Simulation summary

1. Ag2Ge13O24 (space group P21/c): r2SCAN meta-GGA crystallographic density D<sub>x</sub> 6.30 g/cm³, energy relative to the most stable decomposition products 37 meV per atom, atomization energy per atom 4.83 eV per atom, density of states at the Fermi level 0.01 per eV per atom
2. cesium hexafluoroarsenate (space group R-3): r2SCAN meta-GGA crystallographic density D<sub>x</sub> 3.90 g/cm³, energy relative to the most stable decomposition products -293 meV per atom
3. Ti<sub>2</sub>BiN (space group Cmcm): r2SCAN meta-GGA crystallographic density D<sub>x</sub> 7.49 g/cm³, atomization energy per atom 5.20 eV per atom, density of states at the Fermi level 0.675 per eV per atom
4. NiW<sub>4</sub>S<sub>8</sub> (space group P2<sub>1</sub>/m): r2SCAN meta-GGA crystallographic density D<sub>x</sub> 7.50 g/cm³, energy relative to the most stable decomposition products 66 meV per atom, atomization energy per atom 5.40 eV per atom
5. Bi<sub>12</sub>TeO<sub>20</sub> (space group I23): GGA-PBEsol crystallographic density D<sub>x</sub> 9.14 g/cm³, energy relative to the most stable decomposition products 45 meV per atom
6. Cs<sub>4</sub>La<sub>7</sub>Th<sub>5</sub>Ge<sub>10</sub>Se<sub>14</sub> (space group P3m1): r2SCAN meta-GGA crystallographic density D<sub>x</sub> 6.06 g/cm³, energy relative to the most stable decomposition products 129 meV per atom, atomization energy per atom 4.84 eV per atom, density of states at the Fermi level 0.14 per eV per atom
7. Ni48Ag13Ge17 (space group P3): r2SCAN meta-GGA crystallographic density D<sub>x</sub> 9.41 g/cm³, energy relative to the most stable decomposition products 47 meV per atom, atomization energy per atom 4.35 eV per atom, density of states at the Fermi level 0.49 per eV per atom
8. PbMgAl<sub>2</sub>Mo<sub>3</sub>O<sub>11</sub> (space group P6<sub>3</sub>mc): r2SCAN meta-GGA crystallographic density D<sub>x</sub> 6.28 g/cm³, energy relative to the most stable decomposition products 17 meV per atom, atomization energy per atom 5.79 eV per atom
9. RhInSn<sub>2</sub> (space group Cmce): r2SCAN meta-GGA crystallographic density D<sub>x</sub> 8.51 g/cm³, energy relative to the most stable decomposition products 92 meV per atom, atomization energy per atom 3.88 eV per atom, density of states at the Fermi level 0.45 per eV per atom
10. Mg2CdTe3 (space group Pnnm): r2SCAN+rVV10 crystallographic density D<sub>x</sub> 4.44 g/cm³, atomization energy per atom 2.90 eV per atom
11. TiTaAl2 (space group I4/mmm): r2SCAN meta-GGA crystallographic density D<sub>x</sub> 7.24 g/cm³, atomization energy per atom 5.34 eV per atom, density of states at the Fermi level 0.585 per eV per atom
12. As2S3 (space group I213): r2SCAN+rVV10 crystallographic density D<sub>x</sub> 1.96 g/cm³, energy relative to the most stable decomposition products 126 meV per atom, atomization energy per atom 3.12 eV per atom [experimental value: As2S3 (phase not stated): density 3.46 g/cm³, cohesive energy 3.32 eV per atom (heats of formation)]
13. HgSn<sub>10</sub>As<sub>30</sub> (space group R-3m): r2SCAN+rVV10 crystallographic density D<sub>x</sub> 5.93 g/cm³, energy relative to the most stable decomposition products 28 meV per atom, atomization energy per atom 3.13 eV per atom, density of states at the Fermi level 0.23 per eV per atom
14. CuScS2 (space group P3m1): r2SCAN meta-GGA crystallographic density D<sub>x</sub> 3.96 g/cm³, energy relative to the most stable decomposition products -30 meV per atom, atomization energy per atom 4.95 eV per atom
15. La8Ti7IrNb8O47F (space group P1): r2SCANh crystallographic density D<sub>x</sub> 5.78 g/cm³
16. SrY<sub>2</sub>Sc<sub>7</sub>As<sub>2</sub>S<sub>8</sub> (space group C2/m): r2SCAN meta-GGA crystallographic density D<sub>x</sub> 4.14 g/cm³, energy relative to the most stable decomposition products 54 meV per atom, atomization energy per atom 5.43 eV per atom, density of states at the Fermi level 0.46 per eV per atom